| crystal | symmetry | theory | elastic stiffness constant C11 [GPa] | elastic stiffness constant C12 [GPa] | elastic stiffness constant C13 [GPa] | elastic stiffness constant C33 [GPa] | elastic stiffness constant C44 [GPa] | elastic stiffness constant C14 [GPa] |
|---|---|---|---|---|---|---|---|---|
| CaPd(PO4)2 | P-3 | r²SCAN | 132 | 40.4 | 50.7 | 105 | 45.0 | 9.0 |